Calculated properties

Q: What does r2SCAN+rVV10, from the Fermi surface give for NbNiTe5 (Cmcm)?
A: The mean plasma frequency is 2.95 eV.

Q: What does r2SCAN, from the Fermi surface give for Ag2 Zr1 (I4/mmm, no. 139)?
A: The mean plasma frequency is 2.97 eV.

Q: What does r2SCAN+rVV10, from the Fermi surface give for Bi2 Mg2 Na1 (C2/m, no. 12)?
A: The mean plasma frequency is 4.08 eV.

Q: What does r2SCAN, from the Fermi surface give for Au1 Y1 (Cmcm, no. 63)?
A: The mean plasma frequency is 3.79 eV.

Task: estimate the r2SCAN, from the Fermi surface result for Ga9 La2 Rh3 (Cmcm, no. 63).
Answer: mean plasma frequency 2.93 eV

Q: What does r2SCAN, from the Fermi surface give for Ba2Nb3O9 (P-3m1)?
A: The mean plasma frequency is 3.31 eV.

Task: estimate the r2SCAN+rVV10, from the Fermi surface result for Ba2 O6 Sb1 Zn1 (Fm-3m, no. 225).
Answer: mean plasma frequency 2.01 eV

Q: What does r2SCAN+D4, from the Fermi surface give for Bi2 Ga5 (R-3m, no. 166)?
A: The mean plasma frequency is 7.74 eV.